underdense amorphous InGaZnO4 of density 4.75 g/cm³, In atom (bonded to 5 O; to 6 O without the defect; 2.01 Å from the defect) at an O vacancy (charge 0; the missing O was bonded to 3 In; nearest metals In at 1.7 Å, In at 1.9 Å, In at 2.0 Å, Zn at 3.1 Å and Zn at 3.4 Å) | HSE06 on r²SCAN geometries (remark: such values missed their lab check, which had only other elements; a learned potential made the glass) | nuclear quadrupole interaction constant C_Q(¹¹⁵In): -274 MHz
amorphous InGaZnO_x (In/Ga/Zn molar ratio 2/1/1), In atom (bonded to 5 O and 1 H; to 5 O without the defect; 1.88 Å from the defect) at interstitial H (charge -1; as H on metal; nearest metals In at 1.8 Å, In at 1.9 Å, Ga at 2.8 Å, In at 3.4 Å and Ga at 3.5 Å) | DFT (r2SCAN) (remark: such values missed their lab check, which had only other elements; a learned potential made the glass; usually not the lowest form at this charge) | nuclear quadrupole interaction constant C_Q(¹¹⁵In): 60 MHz | EFG tensor asymmetry: 0.67
ZnO, Cu-H pair (Cu_Zn–H_i), charge +1, spin 1/2, about Cs symmetry, nucleus: Cu with 3 O at 1.84 to 1.90 Å and 1 H at 1.99 Å, part of the defect and with the most spin | PBEsol on HSE06 geometries (remark: not checked against measurements; rough, as it's sensitive to the k-mesh) | nuclear quadrupole coupling constant e²qQ/h of ⁶³Cu: -7.17 MHz
the aqueous cleavage of the Hf-O bond of Hf(OH)3-OSi(OH)3 (a cluster model of a silicate of Hf) by F⁻, 3 further explicit waters, etchant at 1 mol/L, a path on which the metal first binds the new group | PBE0-D3(BJ)/SMD//B3LYP-D4 (remark: this method missed its lab check; the metal has fewer neighbors than in many solids, so may react far more easily than its film; the metal may hold too few waters; ωB97M-V's barriers on metals are below measured ones; forms with a further bridge, which can be much lower, were left out) | ΔG‡(25 °C, largest rise from reactants or any earlier minimum): 44.4 kJ/mol | log10 of the Eyring rate constant per bond (s⁻¹) at 25 °C and 1 M etchant: 5.0